Ti6Ga2O (Fm-3m), (111) slab | r2SCAN | E_vac − EF: 4.3 eV